Calculated properties

AM05 run on YAlN2 (R-3m, No. 166) finished: softest optical mode frequency at q = 0 (negative if unstable) = 175.8 cm-1
MACE-MPA-0+D3(BJ) (machine-learned potential) run on In2CrO6 (P-31m, No. 162), +3% uniaxial strain parallel to [0001] finished: softest optical mode frequency at q = 0 (negative if unstable) = 51.10 cm-1
PET-OMat-S (machine-learned potential) run on Ba2SbTaS6 (R-3, No. 148) finished: softest optical mode frequency at q = 0 (negative if unstable) = -103.4 cm-1
PBEsol+D3 run on MgGa2GeN4 (Pmm2, No. 25) finished: softest optical mode frequency at q = 0 (negative if unstable) = 132.1 cm-1
DFT-PBE run on LiAg2 (Fd-3m) finished: softest optical mode frequency at q = 0 (negative if unstable) = 20.68 cm-1
GFN1-xTB (tight binding) run on Sn7C (P-43m), -3% biaxial strain in the (001) plane finished: softest optical mode frequency at q = 0 (negative if unstable) = -70.14 cm-1
DFT-PBEsol run on MgSiN2 (R3m, No. 160) finished: softest optical mode frequency at q = 0 (negative if unstable) = 198.1 cm-1, mean electronic dielectric constant ε∞ = 4.828, directionally averaged long-wavelength refractive index = 2.197
DFT-PBEsol run on YSc2InN4 (I-4m2, No. 119), +1.5% (001) biaxial strain, out-of-plane dimension fixed finished: softest optical mode frequency at q = 0 (negative if unstable) = 96.23 cm-1
DFT-PBEsol run on Si2N2O (Cmc21), +1% biaxial strain in the (001) plane finished: softest optical mode frequency at q = 0 (negative if unstable) = 176.1 cm-1
DFT-PBEsol run on Mg2Zn2S3Se (P3m1) finished: softest optical mode frequency at q = 0 (negative if unstable) = 39.04 cm-1
DFT-PBEsol run on ZrHfO4 (I-4m2), on the lattice of ZrTiO4 finished: softest optical mode frequency at q = 0 (negative if unstable) = -36.31 cm-1, mean electronic dielectric constant ε∞ = 4.331, directionally averaged long-wavelength refractive index = 2.081, linear birefringence (e-ray index minus o-ray index) = -0.056
PET-OMAD-S (machine-learned potential) run on TiW (Cmmm, No. 65), +3% (010) biaxial strain, out-of-plane dimension fixed finished: softest optical mode frequency at q = 0 (negative if unstable) = 116.0 cm-1
PET-OMat-S (machine-learned potential) run on Li2Cd2NAs (R3m) finished: softest optical mode frequency at q = 0 (negative if unstable) = 69.65 cm-1
PET-MAD-S 1.6+D3(BJ) (machine-learned potential) run on ilmenite-type LiTaO3 finished: softest optical mode frequency at q = 0 (negative if unstable) = 110.8 cm-1
DFT-r2SCAN run on HfSe2 (P21/c), +1% biaxial strain in the (100) plane finished: softest optical mode frequency at q = 0 (negative if unstable) = 49.74 cm-1
PET-OMAD-S (machine-learned potential) run on BaTe2 (I4/mcm, No. 140) finished: softest optical mode frequency at q = 0 (negative if unstable) = -31.30 cm-1
MACE-MPA-0 (machine-learned potential) run on Fe5Co4Ni (R-3m, No. 166) finished: softest optical mode frequency at q = 0 (negative if unstable) = 111.9 cm-1
MACE-MPA-0 (machine-learned potential) run on Ni12Sn3Sb (Pmm2, No. 25) finished: softest optical mode frequency at q = 0 (negative if unstable) = 67.34 cm-1
PET-MAD-S 1.6 (machine-learned potential) run on PbCdS2 (R-3m, No. 166), in the PbCdSe2 lattice finished: softest optical mode frequency at q = 0 (negative if unstable) = -58.51 cm-1
MACE-MPA-0 (machine-learned potential) run on PbTiO3 (Amm2), on the lattice of PbZrO3 finished: softest optical mode frequency at q = 0 (negative if unstable) = -123.5 cm-1
CHGNet 0.3.0 (machine-learned potential) run on MoSSe, two-dimensional structure finished: softest optical mode frequency at q = 0 (negative if unstable) = 113.6 cm-1
MACE-MPA-0 (machine-learned potential) run on Li3SeS2 (P4/mmm) finished: softest optical mode frequency at q = 0 (negative if unstable) = -37.78 cm-1
rigid-ion Morse (force field) run on Al2ZrO5 (Cmcm, No. 63) finished: softest optical mode frequency at q = 0 (negative if unstable) = 105.3 cm-1
optB88-vdW run on Mg5S2Se2Te (I-4m2, No. 119) finished: softest optical mode frequency at q = 0 (negative if unstable) = 48.66 cm-1
DFT (LDA) run on WC-type MoC finished: softest optical mode frequency at q = 0 (negative if unstable) = 558.0 cm-1
PBE+D3 run on beta-tin Si, +4.5% uniaxial strain parallel to [110] finished: softest optical mode frequency at q = 0 (negative if unstable) = 113.0 cm-1
Stillinger-Weber (force field) run on HgCdSTe (P3m1) finished: softest optical mode frequency at q = 0 (negative if unstable) = 55.76 cm-1
DFT-PBEsol run on rock-salt BaS (Fm-3m), +1.5% biaxial strain in the (001) plane, other dimensions held finished: softest optical mode frequency at q = 0 (negative if unstable) = 129.2 cm-1, mean electronic dielectric constant ε∞ = 4.979 [measured: unstrained BaS (rock-salt, Fm-3m): electronic permittivity = 4.64]
PET-OMAD-S (machine-learned potential) run on Na6CSe (Pmmm, No. 47) finished: softest optical mode frequency at q = 0 (negative if unstable) = -84.69 cm-1
DFT-PBE run on In3GaAs4 (Cm, No. 8) finished: softest optical mode frequency at q = 0 (negative if unstable) = 40.03 cm-1
DFT (LDA) run on BaSrO2 (R-3m, No. 166), sheared by +2.25% between the [0001] and [11-20] axes finished: softest optical mode frequency at q = 0 (negative if unstable) = 78.62 cm-1
DFT-PBE run on β-cristobalite SiO2 (I-42d, No. 122), P = 2.5 GPa finished: softest optical mode frequency at q = 0 (negative if unstable) = 162.6 cm-1, mean electronic dielectric constant ε∞ = 2.308 [measured: SiO2 (amorphous) at ambient pressure: electronic permittivity = 2.13 (293 K, square of refractive index)]